DFT results

MoRu2 (No. 139) was studied in r2SCAN meta-GGA, where its N(E) within ~0.2 eV of EF equals 1.233 states/eV per atom, its average electron speed at the Fermi level equals 4.415 10⁵ m/s, its direction-averaged Drude plasma frequency equals 7.755 eV, its intraband plasma frequency ωp (E ∥ ab) equals 8.172 eV, its unscreened plasma frequency along c equals 6.844 eV and its direction-averaged ρλ equals 4.495 10⁻¹⁶ Ω m². Hf2PtAl3 (No. 65) was studied in r2SCAN meta-GGA, where its N(E) within ~0.2 eV of EF equals 0.471 states/eV per atom. Zn2NiCu (No. 123) was studied in DFT-LDA, where its N(E) within ~0.2 eV of EF equals 0.395 states/eV per atom and its average electron speed at the Fermi level equals 6.857 10⁵ m/s. C49 hafnium digermanide (-1% uniaxial strain along [001]) was studied in DFT (PBEsol), where its N(E) within ~0.2 eV of EF equals 0.268 states/eV per atom, its E(ε) − E(0) equals 0.909 meV per atom and its stress along the uniaxial loading direction (positive for tension) equals -1.717 GPa. Within optB88-vdW, Ta3ZrW2 (No. 123) is found to have a N(E) within ~0.2 eV of EF of 0.997 states/eV per atom. Within revTPSS, ordered Mo0.75W0.25N (No. 187) (-0.8% uniaxial strain along [11-20]) is found to have a N(E) within ~0.2 eV of EF of 0.505 states/eV per atom. Within optB88-vdW, Ca2CuPtN (No. 123) is found to have a N(E) within ~0.2 eV of EF of 0.161 states/eV per atom. Ca3IrC4 (C2/m) was studied in HSEsol, where its N(E) within ~0.2 eV of EF equals 0.169 states/eV per atom. Zr4CdAg (P4/mmm) was studied in rMS-RPBEl, where its N(E) within ~0.2 eV of EF equals 0.889 states/eV per atom. MgPb2Fe2S5 (No. 160) was studied in optB86b-vdW, where its N(E) within ~0.2 eV of EF equals 0.770 states/eV per atom, its spin polarisation near the Fermi level equals -72.04 % and its maximum spin magnetic moment on a single atom equals 3.300 μ_B. Within optB88-vdW, Mn2CoSn (No. 216) (+2% biaxial strain in the (111) plane) is found to have a N(E) within ~0.2 eV of EF of 1.293 states/eV per atom and an average electron speed at the Fermi level of 2.112 10⁵ m/s. Within r2SCAN meta-GGA, Zr2Al3 (No. 43) is found to have a N(E) within ~0.2 eV of EF of 0.524 states/eV per atom.